compound; symmetry; system; method; remark; electron effective mass [electron masses]
LiAgB2S4; I-4; +1.12% shear strain between [110] and [001]; PBEsol+D3(BJ); -; 0.44
KYIn2Cl6; R3; +1.5% shear strain between [1-100] and [0001]; DFT-PBEsol; doubtful; 1.67
C₆F₄I₂; P2₁/c, no. 14; -; rVV10; -; 0.63
In₂Sc₃AlN₆; Pm, no. 6; -; WC; -; 0.47
C₆H₉N₃S₂; P2₁, no. 4; -; r2SCAN-L; doubtful; 3.01
Sn₃O₄; P2₁/c, no. 14; -0.75% uniaxial strain along [001]; AK13; -; 0.62
chalcopyrite MgGeP₂; -; +2% biaxial strain in the (001) plane; DFT-HSE06; -; 0.35
C₈H₆Se₂; P2₁/c, no. 14; -; rVV10; doubtful: two programs disagree under rVV10; 2.36
Mn₂SiSe₄; I4̄2m, no. 121; -; DFT-HSE06; -; 0.76
MgIn2Se2Te2; C2; -; rSCAN; -; 0.18
Ga₂Al₄P₅As; P3m1, no. 156; -; PBEsol+SOC; -; 0.33
Ge₂H₁₂B₂N₂; P2₁/c, no. 14; at 3 GPa; LAK; -; 0.58